Simulation summary

## Y₂Ru₂Ga [Immm, No. 71], (011) slab
r2SCAN meta-GGA results
surface energy per unit area: 1.4 J m⁻²

## NbWMo [Fmm2], (010) surface
r2SCAN meta-GGA results
work function φ: 4.6 eV

## Y₅Ge₃ [P6₃/mcm, No. 193]
revTPSS results
magnetic moment per atom: 0.0 μB/atom

## Sc3SiN2 [P63/mmc]
r2SCAN meta-GGA results
Wulff shape elongation: 1.64
flatness of the Wulff construction: 1
surface area fraction of the dominant form on the equilibrium crystal shape: 56 %
area-averaged γ of the equilibrium crystal shape (ECS): 1.64 J m⁻²
nanoparticle formation energy (size 5 nm): -1.458 eV per atom
Wulff crystal sphericity: 0.91

## Ca₂HfO₄ [Pbca, No. 61]
r2SCAN meta-GGA results
average volume per atom: 14 Å^3/atom

## Mg3BN3 [P63/mmc]
r²SCAN+rVV10 results
formation energy: -1.1 eV per atom

## Ba₈CdSn₇O₁₆ [Cm, No. 8]
r²SCANh results
formation energy: -2.1 eV per atom

## HfZr₃O₈ [I-42m, No. 121]
r2SCAN meta-GGA results
remark: without LO-TO splitting
highest Γ-point phonon frequency: 708 cm^-1